Simulation summary

Calculations on In3AlGa2S3Se3 in #8 with rVV10 yield an orientationally averaged effective hole mass (harmonic average) of 0.252 m_0.

Calculations on BaSr3Co4F16 (barium strontium cobalt fluoride) in #8 with PBE+U yield a magnetic moment per atom of 0.50 μB per atom.